{"formula": "metal-insulator-metal stack (amorphous SiO2, TiN(001) electrodes, O excess of 1.7 atoms/nm²)", "case": "O atom (bonded to 1 Si at 1.62 Å, 1 Al at 1.82 Å and 1 Ti at 2.23 Å; bonded to the added Al; 2.2 Å into the amorphous SiO2 from the electrode's outer plane) at Al on N's site (2.0 Å into the amorphous SiO2 from the electrode's outer plane) in a stack", "xc": "LAK ΔSCF on r2SCAN geometries", "remark": "atoms' shifts narrowly missed their lab check; one small model of the interface; atoms move off their sites; the shift's zero is unsure by a few tenths of an eV", "O 1s core-level shift relative to the mean binding energy 3 to 5.5 Å from the metal in defect-free amorphous SiO2 [eV]": -0.79}
{"formula": "Si vacancy with added 2 H near the interface of Si4O5N2 on Si(001)", "case": "at a depth of 3.4 Å in the Si from interface 1", "xc": "HSE06", "remark": "one site in one model; this method missed its lab check", "isotropic 29Si hyperfine parameter at the most spin-polarized atom in charge state -1 [MHz]": -445.9}
{"formula": "orthorhombic (Pca2_1) Hf0.5Zr0.5O2(111) ferroelectric capacitor with Ru(0001) electrodes at zero bias", "case": "6 cation planes thick, ordered alloy, hcp Ru strained to fit the film, single domain, polarization counted from cubic fluorite, with Ga in place of all the outermost cations and 1/2 O removed for each outermost cation at its top interface, polarized away from the top interface", "xc": "LDA on r2SCAN+rVV10 geometries", "remark": "the same calculation in HSE06 missed its lab check", "n-type Schottky barrier with polarisation pointing away from the interface [eV]": 1.88, "n-type SBH (polarization into the interface) [eV]": 1.69, "p-type SBH (polarization away from the interface) [eV]": 2.01, "hole SBH at the interface on the head side of the polarization vector [eV]": 2.20}
{"formula": "baddeleyite (ZrO2)", "case": "As dopant on a Zr site (As(Zr)), total magnetization (μB): 0 for q = +1, 1 for q = 0", "xc": "DD-r2SCAN", "remark": "one charge is never the lowest (negative U); one vibration describes it poorly; the carrier changes its orbital on the way; from an extrapolated curve; such barriers missed their lab check, and real ones can be far lower", "classical electron-capture energy barrier from the crossing of the configuration-coordinate curves, initial charge +1 [eV]": 0.06}
{"formula": "Ir(111) (clean surface)", "case": "ordered monolayer of the phosphonic acid C6H6F9O3P (R-PO(OH)2 → RPO3H* + ½ H2, R = 1H,1H,2H,2H-perfluorohexyl), 2.62 molecules/nm², 1 per cell", "xc": "r2SCAN+rVV10 on rev-vdW-DF2 geometries", "remark": "not checked against measurements; a thicker slab probably binds a little more strongly", "per-molecule reaction energy ΔE_r (from the uncoated surface and gaseous reactant, ΔE_r < 0 favorable) [eV]": -1.82}
{"formula": "Si2N2O", "case": "silicon recoil atom, sinoite, axes c < b < a, struck atom with 3 N and 1 O bonds, 200-atom supercell at 0 K, kick tilted about 3° from [010], 31° from aiming at a bonded neighbour, straight-line impact parameter 0.9 Å relative to the N atom 1.5 Å ahead, single MD run after a 51.4 eV kick", "xc": "r2SCAN molecular dynamics", "PE at 3.6 fs, referenced to the perfect lattice [eV]": 10.11, "PE at 4.84 fs, referenced to the perfect lattice [eV]": 14.16, "PE at 7.62 fs, referenced to the perfect lattice [eV]": 13.50, "PE at 10.89 fs, referenced to the perfect lattice [eV]": 18.31, "PE at 16.4 fs, referenced to the perfect lattice [eV]": 23.45, "PE at 24.82 fs, referenced to the perfect lattice [eV]": 26.67}
{"formula": "HfZrO4", "sg": "Pc, #7", "case": "N at an interstitial site (N(i)), total magnetization (μB): 0 for q = -1, 1 for q = -2", "xc": "HSE06", "remark": "one charge is never the lowest (negative U); such values missed their lab check", "energy released on relaxing charge state -1 from the equilibrium geometry of charge state -2 to its own [eV]": 2.99, "Huang–Rhys factor on the q = -1 potential energy surface, starting from the q = -2 structure": 48, "effective vibrational quantum ħΩ at charge -1 along the generalized coordinate Q between charge states -1 and -2 [meV]": 61, "effective vibrational quantum ħΩ at charge -2 along the generalized coordinate Q between charge states -1 and -2 [meV]": 44}
{"formula": "theta-Al2O3", "sg": "C2/m", "case": "vacancy of Al, on the Al site with 4 O neighbours at a mean 1.77 Å, net spin 2 μB at charge -1 and 1 μB at charge -2, in a metastable form at charge -2", "xc": "HISS + one-dimensional multiphonon theory with HSE06 coupling", "remark": "from an extrapolated curve; other routes probably dominate; such values missed their lab check badly, and real capture can be far faster", "direct nonradiative multiphonon hole capture cross section at T = 300 K, initial charge state -2 [cm²]": 8.7e-17}
{"formula": "m-HfO2", "case": "F-In pair (F(O)–In(Hf)), 3-fold Hf-coordinated O site, mean distance 2.08 Å, total magnetic moment 1 μB for q = +1 and 0 μB for q = 0", "xc": "DD-r2SCAN", "remark": "the host also self-traps holes; from an extrapolated curve; such barriers missed their lab check, and real ones can be far lower", "classical barrier to hole trapping by the defect in charge state 0, from configuration-coordinate curves [eV]": 0.03, "Marcus hole-capture barrier, q = 0 [eV]": 0.03}
{"formula": "O vacancy with 2 H atoms added near the interface between Al2O3 and In0.5Ga0.5As(110)", "case": "in amorphous Al2O3, 0.3 Å from interface 1, where Al2O3 meets the top (110) surface of In0.5Ga0.5As", "xc": "TASK", "remark": "one site in one model; one charge is only metastable; the same calculation in HSE06 missed its lab check", "+1/0 CTL relative to the In0.5Ga0.5As VBM [eV]": -0.18}
{"formula": "NH4⁺-assisted cleavage by F⁻ of the Ge–Si bond in a GeH3-SiH3 cluster representing SiGe in water", "case": "microsolvated by 3 additional H2O, c(preassociated etchant) = 1 mol/L, direct path without an adduct", "xc": "DLPNO-CCSD(T)/CBS//B3LYP-D4 plus ωB97M-V/SMD solvation", "remark": "this method missed its lab check; in ωB97M-V/SMD it lies below a neighboring minimum, so is no barrier from that side", "Gibbs free energy of TS3 (H transfer) relative to the separated reactants at 25 °C [kJ/mol]": 175.4}
{"formula": "reaction MoH2Cp2* → MoH2(cyclo[CCHCHCHCH])(Cp)* + H* on Mo(321)", "xc": "harmonic transition-state theory on r2SCAN+rVV10//rev-vdW-DF2", "remark": "the same calculation in rev-vdW-DF2 missed its lab check on barriers; an adsorbate's ring lies on the surface, and has nearly left its metal; it probably has a faster way to split", "log10 of the forward rate constant in s⁻¹ at 200 °C": 9.0, "log10 of the forward rate constant in s⁻¹ at 300 °C": 9.5, "log10 of the forward rate constant in s⁻¹ at 400 °C": 9.8, "300 °C reverse rate constant per site at unit coverages, log10(k/s⁻¹)": -5.6}
{"formula": "Ga-Zn-O in the amorphous phase (Ga:Zn at. ratio 2:1)", "case": "O atom (neighbours Ga at 1.81 Å (which has 4 O), Zn at 1.90 Å (4 O), Zn at 1.90 Å (4 O); 3.13 Å from the defect) at an O vacancy (charge +2; the missing O was bonded to 2 Ga and 2 Zn; nearest metals Ga at 2.1 Å, Zn at 2.2 Å, Ga at 2.4 Å, Ga at 3.5 Å and Zn at 3.5 Å)", "xc": "r2SCAN with half a core hole", "remark": "such values missed their lab check; a learned potential made the glass; includes a lasting rearrangement of the glass", "shift in the O K-edge absorption threshold with respect to the same atom without the defect [eV]": -0.47, "E_centroid(with defect) − E_centroid(without defect) for the same atom's O K-edge absorption [eV]": 0.25}
{"formula": "amorphous In-Zn oxide (In:Zn = 5:1)", "case": "In atom (bonded to 6 O at 2.11 to 2.45 Å), defect-free, quenched sample 4", "xc": "HSE06 on r2SCAN geometries", "remark": "such values missed their lab check, which had only other elements; a learned potential made the glass", "¹¹⁵In quadrupolar coupling constant C_Q [MHz]": 160}
{"formula": "amorphous In-Ga-Zn oxide (In:Ga:Zn = 1:3:2)", "case": "Zn atom (bonded to 4 O; 3.30 Å from the defect) at an O vacancy (charge 0; the missing O was bonded to 1 In and 2 Ga; nearest metals Ga at 1.6 Å, Ga at 1.8 Å, In at 2.5 Å, Ga at 3.0 Å and Zn at 3.2 Å)", "xc": "HSE06 on r2SCAN geometries", "remark": "such values missed their lab check; a learned potential made the glass", "⁶⁷Zn NMR quadrupolar coupling parameter C_Q [MHz]": -24.0}
{"formula": "Q³ α-cristobalite SiO2(101) surface (4.9 SiOH nm⁻²)", "case": "band of the symmetric In-C stretch of CH3 bonded to In (one mode per cell) at the reacting site after the step O-SiMe3* + InMe3 → O-InMe2* + SiMe4 (earlier: SiMe3(NMe2) binds at O-H and loses NMe2 as HNMe2), cell covering 1.6 square nanometres", "xc": "PBEsol", "remark": "not checked against measurements; another conformer than in r2SCAN+rVV10; the product may have lower forms; less sure, as it couples to atoms that were held; rough, from few k-points", "I_IR per cell (in-plane, x + y) [km/mol]": 0.1}